crystal; case; method; result
the gas-phase ligand exchange GaF3 + Al(CH3)2Cl → GaClF2 + Al(CH3)2F; -; ωB97X-D3(BJ); "length of the reacting Ga–F bond in the first reactant 1.73 angstrom; Mayer bond order (MBO) of the reactive Ga–F bond in the first reactant 1.06; Hirshfeld atomic charge on gallium in reactant 1 0.83 e; reacting Al-Cl bond distance in reactant 2 2.11 angstrom; Mayer bond order in reactant 2 of the Al–Cl bond involved in the reaction 1.14; Hirshfeld atomic charge q(Al) in the second reactant 0.58 e"
transition state for the gas-phase abstraction reaction GaF3 + SiH3 → GaF2 + SiH3F; doublet path; ωB97X-D3(BJ); "length of the Ga-F bond being cleaved 1.84 angstrom; MBO(Ga–F) for the breaking bond 0.71; interatomic distance R(Si-F) of the incipient bond 2.24 angstrom; Mayer's bond order for the nascent silicon-fluorine bond 0.28"
GaClF2···TiCl3F product complex formed by gas-phase ligand exchange between GaF3 and TiCl4; singlet; ωB97X-D3(BJ); "r(Ga–F) of the scissile bond 4.44 angstrom; Mayer bond order for the gallium–fluorine bond that undergoes cleavage in the reaction 0.00; r(Ti–Cl) of the scissile bond 4.66 angstrom; Mayer bond order for the titanium–chlorine bond that undergoes cleavage in the reaction 0.00; d(Ga–Cl) for the bond formed by the reaction 2.11 angstrom; Mayer bond order of the new Ga–Cl bond made by the reaction 1.19"
pre-reactive complex of the abstraction GaF3 + SiH3 → GaF2 + SiH3F in the gas phase; doublet; ωB97X-D3(BJ); "r(Ga–F) of the scissile bond 1.75 angstrom; Mayer bond order for the gallium–fluorine bond that undergoes cleavage in the reaction 0.99; d(Si–F) for the bond formed by the reaction 3.37 angstrom; Mayer bond order of the new Si–F bond made by the reaction 0.03"
ligand redistribution GaF3(g) + AlCl3(g) → GaClF2(g) + AlCl2F(g); -; ωB97X-D3(BJ); "length of the reacting Ga–F bond in the first reactant 1.73 angstrom; Mayer bond order (MBO) of the reactive Ga–F bond in the first reactant 1.06; Hirshfeld atomic charge on gallium in reactant 1 0.83 e; reacting Al-Cl bond distance in reactant 2 2.07 angstrom; Mayer bond order in reactant 2 of the Al–Cl bond involved in the reaction 1.27; Hirshfeld atomic charge q(Al) in the second reactant 0.54 e"
pre-reaction complex of the gas-phase ligand exchange GaF3 + Si2H6 → GaHF2 + SiH3SiH2F; singlet; ωB97X-D3(BJ); "r(Ga–F) of the scissile bond 1.75 angstrom; Mayer bond order for the gallium–fluorine bond that undergoes cleavage in the reaction 0.96; r(Si–H) of the scissile bond 1.54 angstrom; Mayer bond order for the silicon–hydrogen bond that undergoes cleavage in the reaction 0.69; d(Ga–H) for the bond formed by the reaction 1.86 angstrom; Mayer bond order of the new Ga–H bond made by the reaction 0.24"
reactant-side complex (gas-phase insertion, GaF3 + SiCl2 → Ga(SiCl2F)F2); singlet; ωB97X-D3(BJ); "r(Ga–F) of the scissile bond 1.97 angstrom; Mayer bond order for the gallium–fluorine bond that undergoes cleavage in the reaction 0.42; d(Ga–Si) for the bond formed by the reaction 3.09 angstrom; Mayer bond order of the new Ga–Si bond made by the reaction 0.03; d(Si–F) for the bond formed by the reaction 1.78 angstrom; Mayer bond order of the new Si–F bond made by the reaction 0.69"
the gas-phase silylation GaF3 + Si2H6 → Ga(SiH3)F2 + SiH3F; -; ωB97X-D3(BJ); "length of the reacting Ga–F bond in the first reactant 1.73 angstrom; Mayer bond order (MBO) of the reactive Ga–F bond in the first reactant 1.06; Hirshfeld atomic charge on gallium in reactant 1 0.83 e; length of the Si-Si bond of the second reactant that undergoes reaction 2.33 angstrom; second-reactant Si–Si Mayer bond order for the bond that reacts 0.95; Hirshfeld charge q(Si) at the reaction centre of the second reactant 0.2 e"